Formula, Case, Method, Remark, In 3d core-level binding energy shift relative to the In average in the defect-free film [eV]
a-InGaZnO₄ cooled at a rate of 3 × 10¹² K/s, "In atom (neighbours O at 2.05, 2.07, 2.08, 2.20 and 2.29 Å; nearest metal Zn at 3.15 Å; 2.67 Å from the defect) at interstitial H (charge +1; as a hydroxyl; nearest metals In at 2.5 Å, In at 2.7 Å, In at 2.7 Å, Zn at 2.7 Å and Ga at 2.7 Å)", HSE06 ΔSCF on r2SCAN geometries, "not checked against measurements; a learned potential made the glass; without the cell's charged background, about 0.2 eV higher per unit of positive charge", 0.47